Simulation summary

cadmium chloride (CdCl2) [No. 166], 2D sheet, layer number N = 1 / PBE+D3(BJ) / ⟨d_NN⟩: 2.656 Å / separation of the outermost nuclei along the surface normal: 2.912 Å / a: 3.848 Å
NaAs [No. 19], (100) face, 8.9 Å thick film / PBEsol / ⟨d_NN⟩: 2.687 Å / separation of the film's two opposite outermost atomic planes: 7.835 Å / smallest interatomic separation: 2.342 Å
magnesium metagermanate (MgGeO3) [No. 12], (001) face, 5.9 Å thick film / PBE / ⟨d_NN⟩: 1.912 Å / separation of the film's two opposite outermost atomic planes: 4.322 Å / smallest interatomic separation: 1.859 Å
indium arsenide (InAs), film with its surfaces parallel to the (110) planes, ≈9 Å thick, As → P substitution at the outermost As sites / PBEsol / ⟨d_NN⟩: 2.563 Å / separation of the outermost nuclei along the surface normal: 6.736 Å / substituent–host nearest-neighbor distance in the film: 2.548 Å